Calculated properties

A Zn atom (bonded to 4 O; to 5 O without the defect; 3.34 Å from the defect) at interstitial H (charge -1; as H on metal; nearest metals Zn at 1.7 Å, Zn at 1.8 Å, Zn at 2.7 Å, Zn at 3.0 Å and Zn at 3.3 Å) in amorphous ternary oxide containing gallium and zinc in a mole ratio of 1 to 2 was studied in r2SCAN meta-GGA (remark: such values missed their lab check; a learned potential made the glass; usually not the lowest form at this charge; includes a lasting rearrangement of the glass), where its C_Q (e²qQ/h) of ⁶⁷Zn equals 18.9 MHz and its EFG asymmetry parameter η equals 0.11.